| Crystal | Case | Method | Remark | Result |
|---|---|---|---|---|
| 2H-phase WSe2 (P63/mmc) with 1% Cl-for-Se substitution (dopant concentration 3.2×10²⁰ cm⁻³) | neutral impurities arranged periodically in the bulk layered host, at the pure host's r2SCAN+rVV10 lattice constants | r2SCAN on r2SCAN+rVV10 geometries | the same calculation in HSE06 missed its lab check | change from spin-orbit coupling in the optical effective mass (undoped host with as many electrons in rigid bands) 3 % |
| rutile GeO2:Ta (P42/mnm) with Ta_Ge on 4.17% of Ge sites, 1.5×10²¹ cm⁻³ | regularly spaced neutral dopants, constrained to the pristine r2SCAN cell | DFT-r2SCAN | the same calculation in HSE06 missed its lab check; dopant states pin the Fermi level, so the carrier count is an estimate | change from spin-orbit coupling in the optical effective mass (undoped host with as many electrons in rigid bands) 0.0 % |
| anatase TiO2:Sb (I41/amd) with Sb_Ti on 1.56% of Ti sites, 4.6×10²⁰ cm⁻³ | regularly spaced neutral dopants, constrained to the pristine r2SCAN cell | DFT-r2SCAN | the same calculation in HSE06 missed its lab check | change from spin-orbit coupling in the optical effective mass (undoped host with as many electrons in rigid bands) 0.0 % |
| Hg-substituted InP (F-43m, 1.56% Hg occupancy on the In site, 3.1×10²⁰ cm⁻³) | periodically repeated neutral impurities, r2SCAN+rVV10 lattice of the pure host | DFT-r2SCAN | the same calculation in HSE06 missed its lab check | change from spin-orbit coupling in the optical effective mass (undoped host with as many holes in rigid bands) 14 % |
| Ce-substituted Zn2SnO4 (P4122) (3.12% Zn-site substitution, [Ce] = 7.7×10²⁰ cm⁻³) | neutral periodic dopants (4 O neighbours), undoped r2SCAN lattice | DFT-r2SCAN | the same calculation in HSE06 missed its lab check; the relaxation didn't fully converge | change from spin-orbit coupling in the optical effective mass (undoped host with as many electrons in rigid bands) 0.0 % |
| Ta-substituted Zn2SnO4 (P4122) (6.25% Sn-site substitution, [Ta] = 7.7×10²⁰ cm⁻³) | regularly spaced neutral dopants, constrained to the pristine r2SCAN cell | DFT-r2SCAN | the same calculation in HSE06 missed its lab check | change from spin-orbit coupling in the optical effective mass (undoped host with as many electrons in rigid bands) 0.0 % |